DFT results

an optimally tuned hybrid (PBE-based) predicts that CaTiN₂ (calcium titanium nitride) in #59 has a calculated excess of the least direct gap over the band gap, by the optimally tuned hybrid of 0.00 eV, a tuned share of exact exchange at short range of 16.7 % and a spread of the Wannier function that it's tuned on of 1.76 Å².
an optimally tuned hybrid (PBE-based) predicts that HeSiO₂ in #46 has a calculated excess of the least direct gap over the band gap, by the optimally tuned hybrid of 0.00 eV, a tuned share of exact exchange at short range of 39.7 % and a spread of the Wannier function that it's tuned on of 1.14 Å².
an optimally tuned hybrid (PBE-based, with a spin-orbit correction) predicts that BiBa₃O₃Br₃ in #160 has a calculated excess of the least direct gap over the band gap, by the optimally tuned hybrid of 0.14 eV.
an optimally tuned hybrid (PBE-based, with a spin-orbit correction) gives double perovskite YBa₂SbO₆ in #225 a calculated excess of the least direct gap over the band gap, by the optimally tuned hybrid of 0.00 eV.
an optimally tuned hybrid (PBE-based) gives akimotoite (magnesium metasilicate) in #148 a calculated excess of the least direct gap over the band gap, by the optimally tuned hybrid of 0.10 eV, a tuned share of exact exchange at short range of 34.5 % and a spread of the Wannier function that it's tuned on of 0.83 Å².
an optimally tuned hybrid (PBE-based, with a spin-orbit correction) predicts that LuOCl in R-3m has a calculated excess of the least direct gap over the band gap, by the optimally tuned hybrid of 0.22 eV.
an optimally tuned hybrid (PBE-based, with a spin-orbit correction) predicts that PaO₂Cl in #194 has a calculated excess of the least direct gap over the band gap, by the optimally tuned hybrid of 0.22 eV.
an optimally tuned hybrid (PBE-based, with a spin-orbit correction) predicts that NaTlTc2O8 in I-4 has a calculated excess of the least direct gap over the band gap, by the optimally tuned hybrid of 0.26 eV.
an optimally tuned hybrid (PBE-based, with a spin-orbit correction) predicts that LaAgO₂ (lanthanum silver oxide) in #166 has a calculated excess of the least direct gap over the band gap, by the optimally tuned hybrid of 0.00 eV.
an optimally tuned hybrid (PBE-based, with a spin-orbit correction) predicts that KBaSb (potassium barium antimonide) in #194 has a calculated excess of the least direct gap over the band gap, by the optimally tuned hybrid of 0.22 eV.
an optimally tuned hybrid (PBE-based, with a spin-orbit correction) gives cadmium indium selenide (CdIn₂Se₄) in #121 a calculated excess of the least direct gap over the band gap, by the optimally tuned hybrid of 0.00 eV.
an optimally tuned hybrid (PBE-based) gives BeBF₅ in #159 a calculated excess of the least direct gap over the band gap, by the optimally tuned hybrid of 0.00 eV, a tuned share of exact exchange at short range of 52.7 % and a spread of the Wannier function that it's tuned on of 0.94 Å².
an optimally tuned hybrid (PBE-based, with a spin-orbit correction) predicts that caesium calcium chloride (CsCaCl₃) in #167 has a calculated excess of the least direct gap over the band gap, by the optimally tuned hybrid of 0.00 eV.
an optimally tuned hybrid (PBE-based) predicts that CaSiN2 in P3121 has a calculated excess of the least direct gap over the band gap, by the optimally tuned hybrid of 0.41 eV, a tuned share of exact exchange at short range of 24.6 % and a spread of the Wannier function that it's tuned on of 2.61 Å².
an optimally tuned hybrid (PBE-based, with a spin-orbit correction) gives defect chalcopyrite zinc gallium sulfide a calculated excess of the least direct gap over the band gap, by the optimally tuned hybrid of 0.00 eV.
an optimally tuned hybrid (PBE-based, with a spin-orbit correction) predicts that orthorhombic antimony sesquioxide in #56 has a calculated excess of the least direct gap over the band gap, by the optimally tuned hybrid of 0.00 eV.
an optimally tuned hybrid (PBE-based, with a spin-orbit correction) predicts that Ag₂CdO₄ (silver cadmium oxide) in #88 has a calculated excess of the least direct gap over the band gap, by the optimally tuned hybrid of 0.02 eV.
an optimally tuned hybrid (PBE-based, with a spin-orbit correction) gives TaAlP₂N₆ in #15 a calculated excess of the least direct gap over the band gap, by the optimally tuned hybrid of 0.00 eV.
an optimally tuned hybrid (PBE-based, with a spin-orbit correction) gives SrTlIO₆ in #188 a calculated excess of the least direct gap over the band gap, by the optimally tuned hybrid of 0.10 eV.
an optimally tuned hybrid (PBE-based, with a spin-orbit correction) predicts that GaAlO₃ (gallium aluminum oxide) in #148 has a calculated excess of the least direct gap over the band gap, by the optimally tuned hybrid of 0.12 eV.
an optimally tuned hybrid (PBE-based, with a spin-orbit correction) predicts that Li2WO4-IV in C2/c has a calculated excess of the least direct gap over the band gap, by the optimally tuned hybrid of 0.11 eV.
an optimally tuned hybrid (PBE-based, with a spin-orbit correction) predicts that La2O2Te in I4/mmm has a calculated excess of the least direct gap over the band gap, by the optimally tuned hybrid of 0.18 eV.
an optimally tuned hybrid (PBE-based) gives trisodium orthovanadate (Na₃VO₄) in #31 a calculated excess of the least direct gap over the band gap, by the optimally tuned hybrid of 0.07 eV, a tuned share of exact exchange at short range of 25.4 % and a spread of the Wannier function that it's tuned on of 1.02 Å².
an optimally tuned hybrid (PBE-based, with a spin-orbit correction) predicts that Ba₂PbTiO₆ (barium lead titanium oxide) in #225 has a calculated excess of the least direct gap over the band gap, by the optimally tuned hybrid of 0.06 eV.